MgScIrNi(110) surface [F-43m], film thickness 11.0 Å; hybrid DFT (HSE06); vacuum work function: 3.9 eV
SrScP, (100) film, ≈10-Å-thick layer, indices in the ordered crystal's lattice basis; DFT-PBEsol; vacuum work function: 3.2 eV
Sc₄SiPS₂, (100) film, about 10 Å thick, with aluminum in place of the outermost scandium; hybrid DFT (HSE06); vacuum work function: 4.5 eV
Au3Ag2In [Pmmn], (100) surface, 7.2 Å film; DFT-PBEsol; vacuum work function: 4.8 eV
RuSnSe, (010) film, approximately 9 Å thick, indexed in the ordered unit cell, with S on the outermost Se sites; DFT-PBEsol; vacuum work function: 4.5 eV
OsRuP₄(110) surface [P2/m], film thickness 10.1 Å; hybrid DFT (HSE06) (remark: doubtful); vacuum work function: 4.9 eV
Au₃Ag₄(010) surface [Immm], film thickness 8.2 Å; HSE12s; vacuum work function: 4.3 eV
TaNb₁₁(001) surface [Immm], film thickness 14.8 Å; hybrid DFT (HSE06); vacuum work function: 3.5 eV
TiNiSb(110) surface [F-43m], film thickness 6.2 Å; DFT (r2SCAN); vacuum work function: 4.3 eV
LiCeCu₂P₂(11-20) surface [P-3m1], film thickness 7.9 Å; DFT (LDA); vacuum work function: 3.6 eV
Sc2RuZn2 [I4/mmm], (110) surface, 6.8 Å film; DFT (r2SCAN); vacuum work function: 4.1 eV
LaPd₂Sn₂(010) surface [C2/m], film thickness 13.6 Å; v2-sregTM; vacuum work function: 4.0 eV